LDA run on Ca₂Pd₃Sb [P6₃/mmc], (101̄0) surface, thickness t = 4.8 Å (remark: doubtful: it includes the strain energy of another functional's geometry) finished: surface energy per unit area = 1.3 J/m^2
PBEsol run on V₅Ru₆Zn [Cmmm], (010) surface, thickness t = 6.3 Å finished: surface energy per unit area = 3.0 J/m^2
r2SCAN run on Zn₂ZrGe₂ [Cmcm], (001) surface, thickness t = 9.5 Å finished: surface energy per unit area = 1.3 J/m^2
PBEsol run on V4Cr5 [I4/mmm], (100) surface, 8.6 Å film finished: surface energy per unit area = 3.8 J/m^2
PBEsol run on Ru₂Co₃Ni [P3m1], (112̄0) surface, thickness t = 6.5 Å finished: surface energy per unit area = 3.0 J/m^2
HSE06 run on orthorhombic AgInSe₂, (100) surface, thickness t = 14.6 Å finished: surface energy per unit area = 0.3 J/m^2
MACE-MPA-0 (machine-learned potential) run on Cd₃Se₂Te [Imm2], (100) surface, thickness t = 13.2 Å finished: surface energy per unit area = 0.2 J/m^2
rev-vdW-DF2 run on WMo2Si6 [Fmmm], (010) surface, 7.8 Å film (remark: doubtful: it includes the strain energy of another functional's geometry) finished: surface energy per unit area = 2.6 J/m^2
PBEsol run on FeCr₂S₄ [C2/m], (010) surface, thickness t = 6.2 Å (remark: doubtful) finished: surface energy per unit area = 1.0 J/m^2
r2SCAN run on TaVGe [P4/nmm], (100) surface, thickness t = 5.4 Å finished: surface energy per unit area = 2.6 J/m^2
HSEsol run on Ag₃BrI₂ [Imm2], (010) surface, thickness t = 13.5 Å (remark: doubtful: it includes the strain energy of another functional's geometry) finished: surface energy per unit area = 0.1 J/m^2
PBEsol run on Hf₃Zr₃GaSb₂ [P6̄2m], (101̄0) surface, thickness t = 19.5 Å finished: surface energy per unit area = 1.8 J/m^2